Simulation summary

RhCl adsorbed on Rh(111) precovered with 2.0 CN per nm², 1.01 nm² cell by optB88-vdW//rev-vdW-DF2 (remark: the same calculation in rev-vdW-DF2 missed its lab check on clean surfaces) → formation energy relative to Rh(s), HCl(g) and H2(g) -1.12 eV, adsorption energy penalty vs. the clean surface (positive = weaker binding) -1.25 eV